r2SCAN+rVV10 with HSE06 band edges predicts that the cubic NaBr(100)/cubic InP(100) heterointerface has a valence band offset E_v(film) − E_v(substrate) of -2.77 eV and a conduction band offset E_c(film) − E_c(substrate) of 1.18 eV. r2SCAN predicts that NSc₃Sn (Pm-3m, cubic) has a shear modulus G of 83 GPa and a Young's modulus of elasticity of 201 GPa. HSE06 predicts that Cs₃Ge₉Na (P4, tetragonal) has a computed E_gap of 1.51 eV. r2SCAN+rVV10 predicts that a film of monoclinic HfTe₃(001) on tetragonal BiOCl(001) (remark: this method failed a lab check: work of separation) has a work of separation of 0.302 J/m². r2SCAN+rVV10 with HSE06 band edges gives Fm-3m Ir(111) on Pm-3m BaSnO3(110), fit 3 (remark: this method failed a lab check: a barrier's change between two metals on one substrate) a Schottky barrier to the conduction band of -0.0526 eV and a Schottky barrier to the valence band of 2.64 eV. r2SCAN+rVV10 gives P63/mmc BN(0001) on F-43m BAs(111)B an interface dipole of -0.410 eV. r2SCAN+rVV10 gives a film of face-centered cubic Pt(110) on cubic BAs(110) a smallest cross-interface atomic separation of 2.10 Å and an interface dipole of 0.538 eV. r2SCAN+rVV10 predicts that bilayer RuOCl2 (remark: this method failed a lab check: normal stiffness) has a normal traction–separation stiffness of 50.9 GPa/nm. HSE06 + spin-orbit coupling predicts that AlAs0.5625Sb0.4375/In0.8125Al0.1875P on InP(001) has a conduction band offset E_c(second layer) − E_c(first layer) of -0.316 eV, a valence band offset E_v(first layer) − E_v(second layer) of 0.439 eV, a computed E_g(first layer) of 1.55 eV and a computed E_g(second layer) of 1.68 eV. r2SCAN+rVV10 with HSE06 band edges predicts that Ir(001) on top of fluorite-type SrF₂(111) has a Schottky barrier to the conduction band of 4.26 eV. a dielectric-dependent hybrid + spin-orbit coupling gives the β-Ga₂O₃–β-AlGaO₃ heterointerface, pseudomorphic on β-Al₀.₅Ga₁.₅O₃(010) a conduction band offset E_c(second layer) − E_c(first layer) of 1.10 eV, a computed E_g(first layer) of 5.16 eV and a computed E_g(second layer) of 6.26 eV. r2SCAN+rVV10 predicts that a film of trirutile MgSb₂O₆(100) on cubic GaN(110) has a work of separation of 3.63 J/m², a smallest cross-interface atomic separation of 1.84 Å and an interface dipole of 1.63 eV. r2SCAN+rVV10 with HSE06 band edges gives the monoclinic YTaO₄(001)/rhombohedral Ga₂O₃(01-12) heterointerface a valence band offset E_v(film) − E_v(substrate) of -0.506 eV and a conduction band offset E_c(film) − E_c(substrate) of 0.492 eV. r2SCAN+rVV10 gives Pnnm CuSe2(001) on Pmc21 AlGaN2(010) [wurtzite (10-10)] (remark: this method failed a lab check: work of separation) a work of separation of 1.08 J/m². r2SCAN+rVV10 predicts that a film of cubic BaSnO₃(100) on cubic Si(100) has a work of separation of 3.11 J/m², a smallest cross-interface atomic separation of 1.62 Å and an interface dipole of -0.803 eV. HSE06 + spin-orbit coupling predicts that the GaN–Al₀.₇₅Ga₀.₂₅N heterointerface, pseudomorphic on Al₀.₅Ga₀.₅N(10−10) (remark: this method failed a lab check: barrier for holes) has a valence band offset E_v(first layer) − E_v(second layer) of 0.674 eV. r2SCAN gives ScZrOs2 (P4/mmm) an average volume per atom of 17.0 Å³ per atom. r2SCAN+rVV10 with HSE06 band edges gives P-3m1 MgI2(0001) on Fm-3m Li2S(111) a valence band offset E_v(film) − E_v(substrate) of -1.59 eV and a conduction band offset E_c(film) − E_c(substrate) of -1.78 eV. r2SCAN+rVV10 gives Pm-3m VIr3(100) on Pm-3m TaIr3(100), fit 3 a work of separation of 7.81 J/m², a smallest cross-interface atomic separation of 2.68 Å and a work function difference (film minus the substrate) of 0.119 eV. r2SCAN gives the (001) Mg₂PPd₈ surface (P4/mmm, tetragonal) an E_surf of 1.48 J/m². r2SCAN+rVV10 gives P-3m1 Ta2C(01-11) on C2/m HgCdO2(010) a smallest cross-interface atomic separation of 1.96 Å and an interface dipole of 0.627 eV. HSE06 with r2SCAN's spin-orbit shift predicts that a vertical MoSeS/HgI₂ heterostructure of monolayers has a computed E_g(bottom layer) of 2.56 eV and a computed E_g(top layer) of 1.94 eV. r2SCAN+rVV10 predicts that a film of TiO₂(112) [I4₁/amd] on hexagonal GaN(11-20) has a work of separation of 2.08 J/m², a smallest cross-interface atomic separation of 1.85 Å and an interface dipole of 0.838 eV. r2SCAN+rVV10 gives a film of L12 NbRh₃(100) on cubic GaSb(100) a smallest cross-interface atomic separation of 2.41 Å. r2SCAN+rVV10 predicts that a film of hexagonal Ru(10-11) on monoclinic B₄C(010) (remark: this method failed a lab check: work of separation) has a work of separation of 4.56 J/m². r2SCAN+rVV10 predicts that a film of body-centered cubic Na(110) on cubic Ge(110), fit 2 has a smallest cross-interface atomic separation of 2.89 Å and an interface dipole of -1.88 eV. r2SCAN+rVV10 gives Pnma Ir2Si(010) on F-43m AlSb(110) a smallest cross-interface atomic separation of 2.37 Å and an interface dipole of 1.04 eV. a dielectric-dependent hybrid + spin-orbit coupling gives the PbTiO₃–CaSnO₃ heterointerface, pseudomorphic on NdGaO₃(001) a valence band offset E_v(first layer) − E_v(second layer) of 2.01 eV, a computed E_g(first layer) of 2.31 eV and a computed E_g(second layer) of 5.32 eV. r2SCAN+rVV10 predicts that a film of trigonal MgAl₂C₂(10-11) on tetragonal Ca₄As₂O(001) has a work of separation of 0.897 J/m², a smallest cross-interface atomic separation of 2.62 Å and an interface dipole of 0.403 eV. r2SCAN+rVV10 with HSE06 band edges predicts that C2/c V2Se9(110) on F-43m GaP(110) has a valence band offset E_v(film) − E_v(substrate) of -0.314 eV and a conduction band offset E_c(film) − E_c(substrate) of -0.993 eV. r2SCAN+rVV10 predicts that a film of hexagonal BN(0001) on cubic Mg₂Si(111) has a work of separation of 0.303 J/m², a smallest cross-interface atomic separation of 3.13 Å and an interface dipole of -0.668 eV. r2SCAN+rVV10 with HSE06 band edges predicts that the tetragonal InGaAs₂(100) [zincblende (110)]/tetragonal PbTiO₃(100) heterointerface has a valence band offset E_v(film) − E_v(substrate) of 1.58 eV and a conduction band offset E_c(film) − E_c(substrate) of -0.717 eV.